Calculated properties

r2SCAN+rVV10 run on Sr3Ge2P4 (space group P21/c, no. 14) finished: bulk modulus = 55 GPa
r2SCAN run on Ti3Ag2 (space group I4/mmm, no. 139) finished: bulk modulus = 118 GPa
r2SCAN run on MgBe2Te3 (space group Cmc21, no. 36) finished: energy of formation = -0.63 eV/atom
r2SCAN run on Rh3Al2B2 (space group Cmmm) finished: energy of formation = -0.57 eV/atom
r2SCAN run on RbBiZnTe3 (space group Cmcm, no. 63), (010) facet finished: surface energy = 0.21 J/m2
r2SCAN run on hexagonal chromium disilicide, (11-20) facet, spin polarisation off finished: surface energy = 2.26 J/m2
HSE06 run on Mg2PN3 (space group Cmc21) finished: calculated least direct gap = 5.78 eV
r2SCAN run on Li11ZrSb5 (space group Cm, no. 8) (remark: without LO-TO splitting) finished: top optical phonon = 412 cm-1
r2SCAN run on LuNi4As2 (space group P42/mnm, no. 136), (210) facet, spin polarisation off finished: work function = 3.89 eV
PBEsol run on zinc blende ZnTe finished: energy of formation = -0.40 eV/atom; vs measured: formation enthalpy -30 kcal/mol (298 K)
r2SCAN+rVV10 run on Ag2MgGeTe4 (space group I-4, no. 82) finished: volume = 31.4 Å³/atom
r2SCAN+rVV10 run on Hg3ZrTe2Cl6 (space group P21/c, no. 14) finished: volume = 29.1 Å³/atom
r2SCAN+rVV10 run on Mg4CdTe5 (space group I-4), (211) surface finished: surface energy = 0.59 J/m2
anisotropic Eliashberg theory in PBEsol run on Ti5Ge3 (space group P63/mcm, no. 193) finished: superconducting temperature by anisotropic Eliashberg theory = 0.0 K
HSE06+D3 run on ordered As2Se1.5S1.5 (space group Pmc21, no. 26) finished: volume = 21.3 Å³/atom
HSE06, on the structure from r2SCAN run on SrFeSbO5 (space group Pbam, no. 55) finished: electronic permittivity = 3.84
Boltzmann equation in r2SCAN+rVV10 run on ZnGaSbTe (space group R3m) finished: share of the lattice thermal conductivity that is tunnelling between modes at 300 K by the Boltzmann equation in r2SCAN = 0.32 %, ratio of the best direction's lattice thermal conductivity to the worst's at 300 K by the Boltzmann equation in r2SCAN = 1.03, lattice thermal conductivity in its worst direction at 300 K by the Boltzmann equation in r2SCAN = 16.29 W/(m K), mean width of the phonons, as a share of their frequency, at 300 K by the Boltzmann equation in r2SCAN = 0.67 %, mean lattice thermal conductivity in r2SCAN with dispersion forces at 300 K = 16.61 W/(m K)
Boltzmann equation in r2SCAN run on tetragonal silicon(IV) sulfide finished: ratio of the best direction's lattice thermal conductivity to the worst's at 300 K by the Boltzmann equation in r2SCAN = 1.23, lattice thermal conductivity in its worst direction at 300 K by the Boltzmann equation in r2SCAN = 13.50 W/(m K), mean width of the phonons, as a share of their frequency, in r2SCAN at 300 K = 0.5 %, mean lattice thermal conductivity at 300 K by the Boltzmann equation in r2SCAN = 14.52 W/(m K)
Boltzmann equation in r2SCAN+rVV10 run on Hg3BeTe4 (space group I-42m, no. 121), temperature: 300 finished: mean lattice thermal conductivity at 300 K by the Boltzmann equation in r2SCAN = 0.70 W/(m K), lattice thermal conductivity in its worst direction at 300 K by the Boltzmann equation in r2SCAN = 0.61 W/(m K), ratio of the best direction's lattice thermal conductivity to the worst's at 300 K by the Boltzmann equation in r2SCAN = 1.20, mean width of the phonons, as a share of their frequency, in r2SCAN with dispersion forces at 300 K = 6.5 %, share of the lattice thermal conductivity that is tunnelling between modes in r2SCAN with dispersion forces at 300 K = 14.31 %
time-dependent r2SCAN run on MnCoB3 (space group Cmcm, no. 63) finished: main peak of electron energy loss by TDDFT = 25.3 eV
r2SCAN run on BiMg2O4 (space group C2/m, no. 12) finished: volume = 12.9 Å³/atom
r2SCAN run on Li4BiFeTe2O12 (space group P1, no. 1), (001) facet finished: surface energy = 1.04 J/m2
r2SCAN run on V6RhCu (space group Pm-3, no. 200), (211) facet finished: surface energy = 2.93 J/m2
r2SCAN run on PbNb5Se8 (space group C2/m) finished: energy of formation = -0.90 eV/atom
r2SCAN run on Cd11In (space group I41/amd, no. 141) finished: density = 8.04 g/cm³, energy above competing phases = 38 meV/atom, cohesive energy = 1.14 eV/atom, states at Fermi level = 0.28 per eV per atom
r2SCAN+U run on pyroxene CaNiGe2O6 (remark: without scattering by spins) finished: lattice thermal conductivity along a at 300 K by the Boltzmann equation in r2SCAN+U = 5.30 W/(m K), lattice thermal conductivity along b at 300 K by the Boltzmann equation in r2SCAN+U = 4.61 W/(m K), lattice thermal conductivity along c at 300 K by the Boltzmann equation in r2SCAN+U = 7.19 W/(m K), lattice thermal conductivity in its best direction at 300 K by the Boltzmann equation in r2SCAN+U = 7.40 W/(m K), mean lattice thermal conductivity with one isotope of each element at 300 K by the Boltzmann equation in r2SCAN+U = 5.82 W/(m K)
r2SCAN+rVV10 run on RbAgGeF6 (space group P312, no. 149) finished: density = 3.99 g/cm³, energy above competing phases = 47 meV/atom, cohesive energy = 4.01 eV/atom
Boltzmann equation in r2SCAN run on ZnAlON (space group Pca21), temperature: 300 finished: mean lattice thermal conductivity in r2SCAN at 300 K = 27.8 W/(m K), lattice thermal conductivity in its worst direction at 300 K by the Boltzmann equation in r2SCAN = 23.84 W/(m K), ratio of the best direction's lattice thermal conductivity to the worst's at 300 K by the Boltzmann equation in r2SCAN = 1.33, mean width of the phonons, as a share of their frequency, at 300 K by the Boltzmann equation in r2SCAN = 0.82 %, share of the lattice thermal conductivity that is tunnelling between modes at 300 K by the Boltzmann equation in r2SCAN = 0.80 %
HSE06+D3 run on Ho2GeCl2 (space group P-3m1, no. 164) finished: lattice thermal conductivity along a at 300 K by the Boltzmann equation in HSE06 = 7.94 W/(m K), lattice thermal conductivity along b at 300 K by the Boltzmann equation in HSE06 = 7.94 W/(m K), lattice thermal conductivity along c at 300 K by the Boltzmann equation in HSE06 = 1.16 W/(m K), share of the heat-carrying phonons' scattering that is by four-phonon collisions at 300 K by the Boltzmann equation in HSE06 = 6.2 %, lattice thermal conductivity in its best direction at 300 K by the Boltzmann equation in HSE06 = 7.94 W/(m K), free path beyond which half of the heat is carried at 300 K by the Boltzmann equation in HSE06 = 30.0 nm
r2SCAN run on Cr5B3 (space group I4/mcm, no. 140) finished: density = 6.73 g/cm³, energy above competing phases = 39 meV/atom, cohesive energy = 4.78 eV/atom, states at Fermi level = 0.70 per eV per atom
phonons at Γ and the response to a field (r2SCAN) run on Cu2BeSiS4 (space group I-42m, no. 121) finished: static permittivity, as AMSET was given it = 8.6, polar phonon's effective energy = 61 meV
r2SCAN run on NdPd3Se4 (space group Pm-3n) finished: volume = 21.9 Å³/atom